Calculated properties

RPBE ΔSCF on r2SCAN+rVV10 geometries gives a C atom (in C2H6N; bonded to 3 H and N; one of 2 alike) of reacted W(NtBu)2(NMe2)2 (split into C10H24N3W (on Ru) and C2H6N (on Ru)) on pristine ruthenium (0001) substrate (coverage 0.63 per nm²) (remark: not checked against measurements; other products may be lower) a core-level C 1s binding-energy shift (relative to C bonded to 3 H and N in gaseous W(NtBu)2(NMe2)2, after adding the adsorbate-free surface's work function) of -0.92 eV.